Simulation summary

RuMo7N8 (P3m1), C on the N site (site 4 of 4), 1/16 substitution by HSE06 → mean density of states in a window of roughly ±0.4 eV centred on EF 0.288 states/eV per atom
La8Si5As (I-4), neutral La-site vacancy (site 2 of 2), supercell of 28 atoms by HSE06 (remark: doubtful: the average over energy may be far from the value at the Fermi level itself, and can even change the other way) → mean density of states in a window of roughly ±0.4 eV centred on EF 0.400 states/eV per atom
FeLaCN (P4/nmm) by r²SCAN → mean density of states in a window of roughly ±0.4 eV centred on EF 0.392 states/eV per atom
NiNa2KO2 (I4/mmm), neutral Ni-site vacancy, supercell of 30 atoms by r²SCAN → mean density of states in a window of roughly ±0.4 eV centred on EF 0.198 states/eV per atom, DOS spin polarization near EF -99.13 %, total magnetization of the cell 5 Bohr magnetons, maximum local spin moment 0.953 Bohr magnetons
Cu4AgTi (F-43m) by v2-sregTM → mean density of states in a window of roughly ±0.4 eV centred on EF 0.602 states/eV per atom
AlGaFe6 (P4/mmm) by r²SCAN → mean density of states in a window of roughly ±0.4 eV centred on EF 0.455 states/eV per atom, DOS spin polarization near EF -44.03 %, maximum local spin moment 2.587 Bohr magnetons
δ′-dititanium nitride, Nb on the Ti site, 2.78% Nb substitution by HSE06 → mean density of states in a window of roughly ±0.4 eV centred on EF 0.310 states/eV per atom
CaHfSb2 (R-3m) by revTPSS → mean density of states in a window of roughly ±0.4 eV centred on EF 0.252 states/eV per atom